{"compound": "PdZn7", "space_group": "Fm-3m, no. 225", "system": "Co_Pd, 1-in-4 replacement", "method": "PBEsol", "remark": "doubtful", "electronic density of states near the Fermi level (within about 0.4 eV) [states/eV per atom]": 0.254}
{"compound": "InGa2As3", "space_group": "Pmm2", "system": "Be substituting for Ga (site 1 of 3), 1 in 8", "method": "r2SCAN", "length of lattice vector a [Å]": 4.065, "b lattice parameter [Å]": 12.17, "cell parameter along the c axis [Å]": 5.822, "average of the 4 shortest interatomic distances from the doping site [Å]": 2.309, "lattice volume change on a per-atom basis [%]": -2.312}
{"compound": "MgTiPtPd", "space_group": "F-43m, no. 216", "system": "neutral Pt_Mg, 32 atoms per supercell", "method": "rev-vdW-DF2", "electronic density of states near the Fermi level (within about 0.4 eV) [states/eV per atom]": 0.797}
{"compound": "Al3B5N5P3", "space_group": "P1, no. 1", "system": "neutral P_Al (site 3 of 3), 32 atoms per supercell", "method": "HSE06+D3", "computed largest gap near EF [eV]": 1.756, "computed energy gap between occupied and unoccupied states [eV]": 1.756}
{"compound": "In7Te10", "space_group": "R32, no. 155", "system": "Ge_Te (site 5 of 5), 1-in-20 replacement", "method": "sX-LDA", "computed largest gap near EF [eV]": 0.988, "computed energy gap between occupied and unoccupied states [eV]": 0.988}
{"compound": "beta-RbCrCl3", "space_group": "C2/m, no. 12", "method": "HSE06", "remark": "not the ground state", "atomic volume [Å³ per atom]": 28}
{"compound": "Ba2ZnSi2O7", "space_group": "C2/c, no. 15", "system": "Rb_Ba, 25% Rb doping", "method": "HSE06", "remark": "doubtful: the cell isn't fully relaxed", "computed largest gap near EF [eV]": 4.694, "computed energy gap between occupied and unoccupied states [eV]": 1.024, "net spin magnetization integrated over the cell [Bohr magnetons]": 1, "maximum local spin moment [Bohr magnetons]": 0.511}
{"compound": "L10 CoPt", "space_group": "P4/mmm, no. 123", "system": "Hf_Co, 1-in-16 replacement", "method": "PBEsol", "length of lattice vector a [Å]": 2.673, "cell parameter along the c axis [Å]": 3.702, "average of the 12 shortest interatomic distances from the doping site [Å]": 2.717, "lattice volume change on a per-atom basis [%]": 2.085}
{"compound": "Pt2Ag", "system": "slab model of the (11-20) surface, ≈12-Å-thick layer, film plane {110} in the underlying cubic frame, outermost Ag exchanged for Cu", "method": "PBEsol", "average nearest-neighbor distance [Å]": 2.648, "thickness between the outermost atoms [Å]": 10.69, "minimum distance d_min from a substitution site to any atom in the rest of the slab [Å]": 2.569}
{"compound": "α-gallium oxide", "space_group": "R-3c, no. 167", "system": "Se_O, 1-in-24 replacement", "method": "HSE06", "length of lattice vector a [Å]": 5.054, "cell parameter along the c axis [Å]": 13.70, "average of the 4 shortest interatomic distances from the doping site [Å]": 2.291, "lattice volume change on a per-atom basis [%]": 4.957}
{"compound": "PtSSe", "space_group": "R-3m, no. 166", "system": "two-dimensional crystal, 4-layer slab", "method": "optB88-vdW", "cleaving energy [J m-2]": 0.6}
{"compound": "PuNTe", "space_group": "P4/nmm, no. 129", "system": "neutral Vac_Pu, 24 atoms per supercell, pure elements as reference", "method": "LDA", "remark": "doubtful: it includes the strain energy of another functional's geometry", "formation energy E_f [eV]": 7.3}
{"compound": "TaNbMoP3", "space_group": "Cm", "system": "(010) surface, 9.8 Å film", "method": "HSE06", "computed energy band gap [eV]": 0.0}
{"compound": "Ca2LaTaN4", "space_group": "Pmn21", "system": "Si substituting for N (site 3 of 3), 1 in 16", "method": "MS1", "net spin magnetization integrated over the cell [Bohr magnetons]": 1, "maximum local spin moment [Bohr magnetons]": 0.186}
{"compound": "La2PdO2", "space_group": "I4/mmm", "method": "r2SCAN", "hole effective mass mh* harmonically averaged over directions [m0]": 0.192}
{"compound": "ordered In0.5Ga0.5N", "space_group": "Pm, no. 6", "system": "Zn_Ga (site 2 of 3), 1-in-6 replacement", "method": "PBEsol+D3(BJ)", "remark": "doubtful", "net spin magnetization integrated over the cell [Bohr magnetons]": 0.000, "maximum local spin moment [Bohr magnetons]": 0.000}